First-principles data

Task: estimate the r²SCAN result for Sb on Ge's site next to interstitial O in diamond-cubic Ge (Fd-3m) (at the measured lattice, charge +1, C1 symmetry).
Answer: mean O–Ge distance over 2 neighbors of the defect O atom in a 64-site cell with one k-point 1.779 angstrom and net spin magnetic moment 0 Bohr magnetons